Simulation summary

We ran r2SCAN+rVV10 shifted to the HSE06 gap on NaSrGaP2 (C2/m, no. 12) and found that its computed absorption onset relative to the band gap is 0.17 eV, its direct-transition absorption onset at α = 10 × 10⁴ cm⁻¹ is 2.71 eV, its linear absorption coefficient (direct transitions, 589 nm) is 5.7 per μm and its photovoltaic efficiency limit of a 0.5 μm film from direct optical transitions is 28.9 %.

When LaNiCu (P-6m2) is calculated with r2SCAN meta-GGA, the real part of the dielectric constant at a wavelength of 633 nm is -3.3 and the imaginary part of the dielectric constant at a wavelength of 633 nm is 22.

When Ti6WRh5 (Cmmm, no. 65) is calculated with r2SCAN meta-GGA, the computed energy gap is 0.00 eV.

We ran r2SCAN meta-GGA on La9YIn2 (P4/mmm, no. 123) and found that its E_form is -0.24 eV per atom.

When Mg4Pd5Ga (P4/mmm, no. 123) is calculated with r2SCAN meta-GGA, the volume-specific absorption cross-section σ_abs/V of a small sphere in H₂O (400–700 nm) is 33 μm²/μm³ and the volume-specific absorption cross-section σ_abs/V of a small sphere in H₂O (700–1350 nm) is 3.3 μm²/μm³.

When LaAu2Ga2 (P4/nmm, no. 129) is calculated with r2SCAN meta-GGA, the E_form is -0.76 eV per atom.

We ran r2SCAN meta-GGA on La2Ge3 (Immm, no. 71) and found that its nearest-neighbour spacing d(Ge–Ge) is 2.57 Å and its shortest La–Ge bond length is 3.15 Å.

We ran r2SCAN meta-GGA on Sc3Pd (Immm) and found that its shortest Sc–Pd bond length is 2.72 Å.

When Pd2Au5Zn5 (C2/m) is calculated with r2SCAN meta-GGA, the product of resistivity and electron mean free path along the least favourable axis is 12.4 ×10⁻¹⁶ Ω m².

When C14H18BrNO3S (P-1, no. 2) is calculated with r2SCAN with spin–orbit coupling, the r2SCAN-calculated gap including spin-orbit effects is 3.99 eV.

When Nb12MoIn3 (Pmmm, no. 47) is calculated with r2SCAN meta-GGA, the interband contribution to ε2 at 0.5 eV is 144, the interband contribution to ε2 at 0.75 eV is 80, the interband contribution to ε2 at 1 eV is 55, the interband contribution to ε2 at 1.25 eV is 45, the interband contribution to ε2 at 1.5 eV is 38 and the interband contribution to ε2 at 2 eV is 27.

We ran r2SCAN meta-GGA on Ag3AuSeS (I213) and found that its ratio of bulk modulus to shear modulus is 4.59, its longitudinal sound velocity is 2.99 km s⁻¹, its transverse speed of sound is 1.23 km s⁻¹, its average elastic wave velocity vm is 1.39 km s⁻¹, its Debye temp. is 152 K and its minimum lattice contribution to the thermal conductivity is 0.41 W/(m·K).